Within r2SCAN on HSE06 geometries, a silicon dopant on a hafnium site complexed with an indium dopant on a hafnium site (Si(Hf)–In(Hf)) in baddeleyite-type HfO2 (charge 0, spin 1/2, about C1 symmetry, nucleus: Hf with 7 O at 2.03 to 2.25 Å, 2.22 Å from the atom with the most spin) (remark: a lower, rearranged state exists) is found to have a Voronoi spin population of the atom of -0.013 electrons. A titanium dopant on a silicon site complexed with a carbon-on-silicon antisite defect (Ti(Si)–C(Si)) in 4H-SiC [P63mc] (4H polytype, charge -1, spin 1/2, on the quasi-cubic site of Si and the quasi-cubic site of Si, about C1 symmetry, nucleus: Si with 4 C at 1.83 to 1.90 Å, 3.15 Å from the atom with the most spin) was studied in PBEsol on HSE06 geometries, where its Voronoi spin population of the atom equals 0.014 electrons.